DFT (PBEsol) run on L10 NiFe [#123] finished: lattice constant a = 2.469 Å, lattice constant c = 3.535 Å, density = 8.829 g/cm³, mean distance to the nearest neighbour = 2.469 Å, mean distance from Fe to its 12 nearest neighbours = 2.479 Å [observed: a = 2.533, c = 3.582 Å (tetrataenite, tetraauricupride type, primitive tetragonal cell, Z=1); NiFe (tetrataenite, P4/mmm): density = 8.28 g/cm³]
r2SCAN meta-GGA run on InAl3AsSb3 [#6], Ge_Sb (next to 2 Al and 2 In), site fraction 1/12 finished: lattice constant a = 7.456 Å, lattice constant b = 4.304 Å, lattice constant c = 7.558 Å, mean distance from the doped site to its 4 nearest neighbours = 2.527 Å, change in volume per atom = -1.430 %
r2SCAN meta-GGA run on TaRhCo2 [P4/mmm] finished: lattice constant a = 3.718 Å, lattice constant c = 3.671 Å
r2SCAN meta-GGA run on YPd2Si2 [I4/mmm], Pt substituting for Pd, 10% Pt finished: lattice constant a = 4.147 Å, lattice constant c = 9.885 Å, mean distance from the doped site to its 4 nearest neighbours = 2.442 Å, change in volume per atom = 0.215 %